First-principles data

formula, symmetry, method, result
Sc2Mg2Zr4Nb2Al9, P-6m2, r²SCAN, decomposition energy (negative if stable) 33 meV atom⁻¹; total DOS at the Fermi energy 0.42 per eV per atom
Ca3GeSe2S2, No. 4, r²SCAN+rVV10, decomposition energy (negative if stable) 42 meV atom⁻¹